First-principles data

Calculations on Hg3S2Se (space group R3m) (on the lattice of Cd3S2Se) with r2SCAN yield a bulk modulus of 62 GPa.

With rVV10, we obtain for H7 N1 S1 Si2 (space group Cc, monoclinic) a volume of 12.2 Å³ per atom.

With PET-OMat-S (machine-learned potential), we obtain for 1:2 ordered perovskite Ba3CoNb2O9 a volume of 14.2 Å³ per atom.

With PBEsol, we obtain for Mn1 Pd5 (space group Amm2, orthorhombic) (-1.5% uniaxial deformation along [100]) a lattice constant a of 4.403 Å, a lattice constant b of 8.224 Å, a lattice constant c of 4.763 Å, a density of 11.30 g/cm³, a mean distance to the nearest neighbour of 2.708 Å and a shortest distance from Pd to its first shell of neighbours of 2.704 Å.

Calculations on Ag1 In2 Ni1 Pd2 (space group P3m1, trigonal) with r2SCAN yield a bulk modulus of 136 GPa.

Calculations on Mg1 Sc2 Sn2 (space group P4/mbm, tetragonal) with SevenNet-l3i5 (machine-learned potential) (remark: without LO-TO splitting) yield a highest zone-center phonon frequency of 224 cm⁻¹.

With r2SCAN+SOC, we obtain for Ba2 Ga4 Li3 Pd1 (space group P-4m2, tetragonal) a density of states within about 0.2 eV of the Fermi level of 0.585 states/eV per atom.

With HSE06, we obtain for As2 Co1 W1 (space group P63/mmc, hexagonal) a calculated band gap of 0.00 eV.

With vdW-DF-cx, we obtain for MgCoIrSn (space group F-43m) (+1.5% biaxial strain in the (110) plane) a net magnetic moment of 0.07 μB per atom.

With PET-OMat-S+D3(BJ) (machine-learned potential), we obtain for Ba2 S3 Zn1 (space group Pnma, orthorhombic) ((001) plane strained biaxially by +0.8%) an energy relative to the unstrained cell of 0.840 meV/atom and a mean in-plane stress, positive in tension of 0.627 GPa.

With r2SCAN+D3(BJ), we obtain for N (space group Cmcm) (at 3 GPa) (remark: doubtful) a hole mass (harmonic mean over directions) of 3.342 m_e.

With mBJ, we obtain for Ge4 S1 Se3 (space group Pm, monoclinic) (-1% uniaxial deformation along [010]) (remark: doubtful) a mean electron effective mass of 0.29 electron masses.

Calculations on Au1 Ba2 S6 Sc1 (space group Fm-3m, cubic) with MACE-MPA-0 (machine-learned potential) yield a lowest optical phonon at the zone centre (negative if imaginary) of -84.42 cm⁻¹.

Calculations on Ge4 N8 Si1 Sn1 (space group I-4, tetragonal) with PBEsol yield a lowest optical phonon at the zone centre (negative if imaginary) of 111.7 cm⁻¹, a mean electronic relative permittivity of 5.823 and a long-wavelength refractive index (mean over directions) of 2.413.

Calculations on Al3 Mg3 O14 Si2 Ta1 (space group P321, trigonal) with r2SCAN (remark: doubtful) yield a mean electron effective mass of 3.48 electron masses.

With PBEsol, we obtain for Gd1 Ge1 Si1 Zn2 (space group I4mm, tetragonal) a density of states within about 0.4 eV of the Fermi level of 0.571 states/eV per atom, a spin polarisation near the Fermi level of -41.97 %, a largest spin moment on one atom of 6.743 μB and an energy relative to the P4/mmm order of 5.058 meV/atom.

Calculations on C1 Ca1 Fe1 (space group P4/nmm, tetragonal) with HSE06 yield a calculated band gap of 0.00 eV.

Calculations on NbWRuCu5 (space group Pmm2) (on the lattice of NbWRuCo5) with r2SCAN yield a density of states within about 0.2 eV of the Fermi level of 0.822 states/eV per atom.

With HSE06, we obtain for Cr1 N2 Ti1 (space group Cm, monoclinic) a net magnetic moment of 0.00 μB per atom.

Calculations on Si2 Te1 (space group Cmcm, orthorhombic) with r2SCAN+rVV10 yield a density of states within about 0.2 eV of the Fermi level of 0.088 states/eV per atom.

With PET-OMat-S (machine-learned potential), we obtain for Co1 In4 Pd1 (space group P4/mmm, tetragonal) a formation energy of -0.15 eV per atom.

With r2SCAN, we obtain for C1 Ge1 Pb2 (space group R3m, rhombohedral) (-0.75% uniaxial deformation along [0001]) a mean transverse strain of 0.194 %.

Calculations on Ge1 Pb3 Se4 (space group R-3m, rhombohedral) with PET-MAD-S 1.6 (machine-learned potential) (remark: doubtful: it includes the strain energy of another functional's geometry) yield an energy relative to the Pm order of -5.619 meV/atom.

Calculations on Ta2MnPd9 (space group P4/mmm) with PBEsol yield a volume of 14.8 Å³ per atom.

Calculations on C5H10N10S2 (space group P-1, triclinic) with r2SCAN+D4 yield a calculated band gap of 1.33 eV.

With HSE06, we obtain for As2 Br1 Cl1 Sr4 (space group P-1, triclinic) (under 6 GPa) a lattice constant a of 8.482 Å, a lattice constant b of 8.615 Å, a lattice constant c of 8.561 Å, a density of 4.591 g/cm³, a mean distance to the nearest neighbour of 2.973 Å and a shortest distance from Br to its first shell of neighbours of 3.059 Å.

Calculations on Co8 Pt1 (space group I4/mmm, tetragonal) (+1% uniaxial deformation along [110]) with HLE17 yield a net magnetic moment of 1.59 μB per atom.

Calculations on H1 Rh1 S2 (space group Pmn21, orthorhombic) with evGW0@r2SCAN yield a calculated smallest direct gap of 1.336 eV and a median energy of the optical transitions of 3.509 eV.

With r2SCAN+D3(BJ), we obtain for Hg1 S2 V1 (space group Pmc21, orthorhombic) (without spin polarization) (remark: doubtful: it includes the strain energy of another functional's geometry) an energy relative to the ferromagnetic start of 64.65 meV per V atom.

With HSE06, we obtain for Ni2CoSi (space group F-43m) (remark: without LO-TO splitting) a highest zone-center phonon frequency of 308 cm⁻¹.

Calculations on Li3 Na1 O12 Ta4 (space group Im-3, cubic) with PBEsol (remark: without LO-TO splitting) yield a highest zone-center phonon frequency of 885 cm⁻¹.

Calculations on Fe1 S4 Ti2 (space group Fd-3m, cubic) (under 4 GPa) with PBEsol yield a lattice constant a of 9.741 Å, a density of 4.022 g/cm³, a mean distance to the nearest neighbour of 2.225 Å, a shortest distance from Fe to its first shell of neighbours of 2.149 Å, a longest distance from Fe to its first shell of neighbours of 2.152 Å and a change in volume of -3.639 %. In experiments on Fe1 S4 Ti2 (heideite, C2/m) at ambient pressure, the density is 3.95 g/cm³.